Computed values

r2SCAN+rVV10 predicts that the reaction O-Hf(OMe)3* + H → O-Hf(OMe)2* + MeOH (ligand's removal by a hydrogen atom; following O-H* + Hf(OMe)4 → O-Hf(OMe)3* + MeOH; the grafted Hf is bonded to one O and one OH of the surface) on hydroxylated (101) surface of α-cristobalite SiO2, 4.9 OH nm⁻², all single silanols (1.63 nm² cell) has a TS distance between the H and O atoms that become bonded of 1.24 Å, a R(Hf-O) in the transition-state geometry, bond broken of 2.12 Å and a lower bound on the magnitude of the imaginary frequency at the transition state of 918 cm-1.